DFT results

rev-vdW-DF2 run on IrOCp adsorbed on Ir(111) finished: d_min(Ir_ads-Ir_surf) = 2.47 Å, minimum adsorbate–surface C–Ir distance = 2.12 Å, longest intra-adsorbate C-C bond length = 1.51 Å, internal Ir-C bond length of the adsorbate = 2.08 Å, internal Ir-O bond length of the adsorbate = 1.73 Å